single O atom inserted into amorphous Cu50Zr50, single cell, highest saddle point on the lowest-barrier percolation path, Zr neighbors at 1.98, 2.03 and 2.05 Å, no ZPE correction | r²SCAN (remark: not checked against measurements; a site's energy may be too low, if the glass itself settled; a most stable site has a host atom moved to another place, and a lower one may have been missed; for H in metallic glasses such barriers are mostly above the measured ones; a learned potential made the glass) | diffusion activation energy ED: 1.98 eV
single Cl atom inserted into amorphous Ti35Al15N50, ensemble average over cells, no zero-point contribution | PBEsol on rescaled r2SCAN geometries (remark: not checked against measurements; the glass itself settled at a site, which makes this unsure; the glass itself settled at a saddle, which makes this unsure; a cell of the glass isn't fully settled; the settled glass's own saddles weren't calculated, which makes the barrier unsure; a most stable site has a host atom moved to another place, and a lower one may have been missed; one hop may have a higher saddle; an unconverged hop may be higher; leaves out a cell with no converged saddle; for H in metallic glasses such barriers are mostly above the measured ones; a learned potential made the glass) | diffusion activation energy ED: 3.91 eV
an extra Cl atom in amorphous Ti42C17N41, mean over cells, without zero-point energy | RPBE on rescaled r2SCAN geometries (remark: not checked against measurements; the glass itself settled at a saddle, which makes this unsure; a site's energy may be too low, if the glass itself settled; a most stable site has a host atom moved to another place, and a lower one may have been missed; an unconverged hop may be higher; leaves out a cell with no converged saddle; for H in metallic glasses such barriers are mostly above the measured ones; a learned potential made the glass) | diffusion activation energy ED: 3.99 eV
single N atom inserted into amorphous Mo2C, single cell, highest saddle point on the lowest-barrier percolation path, Mo neighbors at 1.87, 1.98 and 2.05 Å, no ZPE correction | r²SCAN (remark: not checked against measurements; a saddle's energy may be too low, if the glass itself settled; a most stable site has a host atom moved to another place, and a lower one may have been missed; for H in metallic glasses such barriers are mostly above the measured ones; a learned potential made the glass) | diffusion activation energy ED: 2.42 eV
single O atom inserted into amorphous Ta50Si20N30, single cell, highest saddle point on the lowest-barrier percolation path, Ta neighbors at 1.96, 1.96 and 1.97 Å, no ZPE correction | r²SCAN (remark: not checked against measurements; the glass itself settled at a site, which makes this unsure; a site's energy may be too low, if the glass itself settled; a most stable site has a host atom moved to another place, and a lower one may have been missed; for H in metallic glasses such barriers are mostly above the measured ones; a learned potential made the glass) | diffusion activation energy ED: 2.72 eV
single O atom inserted into amorphous Ti42Si8N50, in one cell, at the highest saddle of the easiest endless path, with nearby atoms Ti 2.01, Si 2.02, Ti 2.03 Å away, without zero-point energy | r²SCAN (remark: not checked against measurements; a most stable site has a host atom moved to another place, and a lower one may have been missed; for H in metallic glasses such barriers are mostly above the measured ones; a learned potential made the glass) | diffusion activation energy ED: 2.53 eV